rev-vdW-DF2//r2SCAN+rVV10 predicts that the etch step *AlF2 + HF(g) → *AlF2-F + H (on 1 O) (HF splitting its H-F bond) on fluorinated α-Al2O3(0001), with 5.1 terminal F and 5.1 bridging F per nm² (1.37 nm² cell) (remark: not checked against measurements; other bonds change too) has an energy of the same dissociation (from the separated reactants to its lowest product found, which may be bonded otherwise than in the equation) of -0.64 eV.